Calculated properties

ScRh₃Si₇ (scandium rhodium silicide) in R3̄c, aluminum dopant on a silicon site (Al_{Si}) (9-fold site), 1 in every 28 substituted
functional: r²SCAN+SOC
D(E) averaged from about 0.4 eV below to about 0.4 eV above EF: 0.095 states/eV per atom